Task: estimate the DFT (r2SCAN) result for Sb at infinite dilution in Ge₃Hf₅ (P6₃/mcm, #193) (remark: it replaces Ge; with a chemical potential of -1.13 eV for the replaced atom).
Answer: heat of solution from its element -0.40 eV

Q: What does r²SCAN+rVV10 give for Sc at infinite dilution in hexagonal Sb₂Te (P3̄m1, #164) (remark: it replaces Sb; with a chemical potential of 0.0 eV for the replaced atom)?
A: The heat of solution from its element is -3.06 eV.

Q: What does DFT (r2SCAN) give for La at infinite dilution in CuOZr₃ (Cmcm, #63) (remark: it replaces Zr; with a chemical potential of -0.15 eV for the replaced atom)?
A: The heat of solution from its element is 0.79 eV.

Q: What does DFT (r2SCAN) give for Bi at infinite dilution in Al₈HoMn₄ (I4/mmm, #139) (remark: it replaces Al; with a chemical potential of -0.23 eV for the replaced atom)?
A: The heat of solution from its element is 1.56 eV.